DFT results

CdScAu2Si2 in P-6m2, No. 187
functional: r²SCAN
volume: 18.1 Å³ per atom

Cu2IrHg in P4/mmm
functional: HSE06
density of states within about 0.2 eV of the Fermi level: 0.420 states/eV per atom
mean Fermi velocity: 5.211 10⁵ m/s

La3ScO in Pm-3m
functional: PBEsol
bulk modulus: 62 GPa

CsRb3H4Po4 in Imm2, No. 44
functional: LDA
density of states within about 0.4 eV of the Fermi level: 0.428 states/eV per atom